Simulation summary

gaseous Ru(OMe)3, name: trimethoxoruthenium / ωB97X-D3(BJ) / ZPE 3.420 eV
gaseous MnMe⁺, sextet, cation of: methylmanganese / ωB97X-D3(BJ) / ZPE 0.944 eV / harmonic wavenumber of the lowest-frequency vibration 524 cm^-1 / highest normal-mode frequency (harmonic) 3166 cm^-1
gaseous HfCl3⁺, singlet, cation of: hafnium trichloride / ωB97X-D3(BJ) / ZPE 0.102 eV
gaseous ZrMe3⁺, singlet, cation of: trimethylzirconium / ωB97X-D3(BJ) / ZPE 2.763 eV
gaseous InCl(NMe2)2, name: chlorobis(dimethylamido)indium / ωB97X-D3(BJ) / ZPE 4.487 eV
gaseous AlMe2(SMe)⁻, doublet, anion of: (methanethiolato)dimethylaluminium / ωB97X-D3(BJ) / ZPE 2.973 eV
gaseous BHEt2⁺, doublet, cation of: diethylborane / ωB97X-D3(BJ) / ZPE 3.786 eV
gaseous NClBr⁻, triplet, in loosely held pieces, anion of: bromochloronitrogen / ωB97X-D3(BJ) / ZPE 0.073 eV
gaseous ZnEt(OH)⁺, doublet, cation of: ethyl(hydroxo)zinc / ωB97X-D3(BJ) / ZPE 2.032 eV
gaseous ClO2F⁺, doublet, in loosely held pieces, cation of: fluorodioxochlorine / ωB97X-D3(BJ) / ZPE 0.220 eV
gaseous Si(OH)2(OEt), name: ethoxodihydroxosilicon / ωB97X-D3(BJ) / ZPE 2.709 eV
gaseous ZrCl(OEt)⁻, doublet, anion of: chloro(ethoxo)zirconium / ωB97X-D3(BJ) / ZPE 1.920 eV